Simulation summary

Q: What does r²SCAN give for La4NZn2 [No. 227]?
A: The bulk modulus K is 56 GPa.

Task: estimate the r2SCAN+rVV10 result for AgBa6In3 [No. 11].
Answer: bulk modulus K 20 GPa

Q: What does r²SCAN give for AlC2Ta2Ti [No. 194]?
A: The bulk modulus K is 216 GPa.

Q: What does r²SCAN give for Ni2Pt3 [No. 2]?
A: The bulk modulus K is 227 GPa.

Q: What does r²SCAN give for Mn9O16Zn3 [No. 115]?
A: The bulk modulus K is 153 GPa.

Q: What does r²SCAN give for Bi2CuY6 [No. 189] (non-spin-polarized)?
A: The bulk modulus K is 58 GPa.

Task: estimate the r²SCAN result for Bi12CrIn3O28 [No. 1].
Answer: bulk modulus K 75 GPa

Q: What does r2SCAN+rVV10 give for BaBr6Pb2 [No. 162]?
A: The bulk modulus K is 22 GPa.

Q: What does r2SCAN+rVV10 give for CdSb2S4 [C2/m]?
A: The bulk modulus K is 29 GPa.

Q: What does r²SCAN give for HfPt2 [Cmcm]?
A: The bulk modulus K is 216 GPa.

Task: estimate the r²SCAN result for Al3Y2Zn [No. 166].
Answer: bulk modulus K 82 GPa

Task: estimate the r²SCAN result for Ni2Si2Tm [No. 139].
Answer: bulk modulus K 152 GPa

Task: estimate the r2SCAN+D4 result for Nb3Se2 [P-3m1].
Answer: bulk modulus K 64 GPa

Task: estimate the r²SCAN result for FeSc2 [No. 139].
Answer: bulk modulus K 70 GPa

Q: What does r2SCAN+rVV10 give for Pd2Rh3 [No. 166]?
A: The bulk modulus K is 249 GPa.

Q: What does r²SCAN give for FeAl4 [Im-3m]?
A: The bulk modulus K is 92 GPa.

Task: estimate the r²SCAN result for NY2 [No. 166].
Answer: bulk modulus K 80 GPa

Q: What does r2SCAN+U give for MgGe4V2O12 [P1]?
A: The bulk modulus K is 109 GPa.

Task: estimate the r2SCAN+U result for As4Ca3Ni3O16 [No. 14].
Answer: bulk modulus K 64 GPa

Task: estimate the r2SCAN+rVV10 result for cation-ordered wurtzite N4WZn3.
Answer: bulk modulus K 166 GPa

Q: What does r²SCAN give for Hf3C2Sb [P63/mmc]?
A: The bulk modulus K is 175 GPa.

Q: What does r2SCAN+rVV10 give for KLaP2S6 [No. 14]?
A: The bulk modulus K is 29 GPa.

Task: estimate the r2SCAN+rVV10 result for nitrosyl fluoride (NOF) [No. 19].
Answer: bulk modulus K 11 GPa

Q: What does r2SCAN+rVV10 give for Al3Ru [No. 136]?
A: The bulk modulus K is 124 GPa.

Q: What does r²SCAN give for CuTaTi [No. 129]?
A: The bulk modulus K is 158 GPa.

Task: estimate the r²SCAN result for C4Ta2V3 [No. 12].
Answer: bulk modulus K 249 GPa

Q: What does r²SCAN give for Co8Pt [No. 139]?
A: The bulk modulus K is 201 GPa.

Q: What does r²SCAN give for RuIr4 [I4/m]?
A: The bulk modulus K is 372 GPa.

Task: estimate the r²SCAN result for Sc5Rh2Ga4 [Pbam].
Answer: bulk modulus K 97 GPa

Task: estimate the r2SCAN+D4 result for Cd(C4H4N2)(SCN)2 [No. 11].
Answer: bulk modulus K 11 GPa

Task: estimate the r²SCAN result for Al4C4Zr [No. 164].
Answer: bulk modulus K 185 GPa

Q: What does r²SCAN give for As3Ni2Pd4 [No. 38]?
A: The bulk modulus K is 156 GPa.